cubic SrTiO3 (space group Pm-3m), Ag on Sr's site | DD-RSH-CAM (remark: this charge state isn't settled) | shortest Ag–O bond length, q = +3 2.00 angstrom | Ag off-site displacement, q = +3 0.67 angstrom | shortest Ag–O bond length, q = -1 2.76 angstrom | Ag off-site displacement, q = -1 0.01 angstrom